DFT results

sX-LDA gives fergusonite YNbO4 (space group C2/c) a calculated widest band gap in the vicinity of the Fermi level of 4.967 eV and a calculated ε(lowest unoccupied) − ε(highest occupied) of 4.967 eV. In experiments on it, the optical gap is 4.3 eV (luminescence excitation spectrum).
BEEF-vdW gives a neutral F interstitial in Cs2CoS2F (space group P-3m1) (24-atom cell) a calculated widest band gap in the vicinity of the Fermi level of 0.799 eV and a calculated ε(lowest unoccupied) − ε(highest occupied) of 0.000 eV.
PBEsol gives a neutral Mg-on-Zn antisite (site 5 of 5) in MgZn7SSe7 (space group Cm) (32-atom cell) a calculated widest band gap in the vicinity of the Fermi level of 1.540 eV and a calculated ε(lowest unoccupied) − ε(highest occupied) of 1.540 eV.
SCAN+rVV10 gives a Br substitutional on Cl in NbSe2ICl (space group P-1, no. 2) (1 in 6) a calculated widest band gap in the vicinity of the Fermi level of 1.179 eV and a calculated ε(lowest unoccupied) − ε(highest occupied) of 1.179 eV.